First-principles data

At the optB88-vdW level, a (110)-oriented slab of NbRh2Al (about 8 Å thick, with Sn for the outermost Al) shows a theoretical band gap of 0.00 eV.
According to r2SCAN, orthorhombic Sc8BiSbSe6 (Cmmm) has a theoretical band gap of 0.00 eV.
At the HSE06 level, a (110)-oriented slab of CoPt2Cu (about 8 Å thick, with Rh for the outermost Co) shows a theoretical band gap of 0.00 eV.
At the HSE06 level, the (100) surface of In5PAs2Sb2 (Imm2) (8.8 Å film) shows a theoretical band gap of 1.47 eV.
According to r2SCAN, the (110) face of wolframite-type ZnMoO4 (10.8 Å film) has a theoretical band gap of 2.64 eV. Measurements on bulk ZnMoO4 (wolframite, P2/c) find a band gap of 3.22 eV.
At the HSE06 level, FeCo6Ga3 (P21/m) shows a theoretical band gap of 0.00 eV.
At the HSE06 level, a (11-20)-oriented slab of LaFe2Si (about 8 Å thick (on the ordered crystal's own axes), with Os for the outermost Fe) shows a theoretical band gap of 0.00 eV.
According to PBEsol, the (100) surface of Cu2SiSSe2 (Cmc21) (5.7 Å film) has a theoretical band gap of 1.12 eV.